DFT results

Compound, Space group, Functional, Volume per atom [Å³/atom]
Ru2Ni6Pa2P, Amm2, DFT-r2SCAN, 14.2
YTlS2, R-3m, r²SCAN+rVV10, 25.8